{"formula": "cleavage of the In–O bond by aqueous HF2⁻ in the InF2(H2O)-OIn(OH)2(H2O) cluster model of In2O3", "case": "3 additional explicit water molecules, 1 M etchant, pathway in which the metal first binds the incoming group", "xc": "PBE0-D3(BJ)/SMD//B3LYP-D4", "remark": "this method missed its lab check; includes the metal's uptake of water; the metal may hold too few waters; forms with a further bridge, which can be much lower, were left out", "Gibbs energy of the fourth transition state relative to the separated reactants (In-O breaks, 25 °C) [kJ/mol]": -31.6}